compound  system  functional  remark  result
substitutional Zr on the Ti site in amorphous Ru50Ti50  average over sites  PBEsol on r2SCAN geometries  not checked against measurements; a learned potential made the glass; some hops don't start from their lowest state; only 1 site gave a value; sites were chosen for an easy hop of the host's atom  defect-pair binding energy with a neighbouring V_Ti (positive: attractive, negative: repulsive) 0.01 eV; migration barrier into a neighboring Ti vacancy 0.36 eV
substitutional B on the Ti site in amorphous TiSi  average over sites  RPBE on r2SCAN geometries  not checked against measurements; a learned potential made the glass; some hops differ from the host atom's; only 2 sites gave a value; sites were chosen for an easy hop of the host's atom  defect-pair binding energy with a neighbouring V_Ti (positive: attractive, negative: repulsive) 0.40 eV; vacancy-hop activation energy relative to Ti self-diffusion (migration barrier difference minus binding energy) -0.17 eV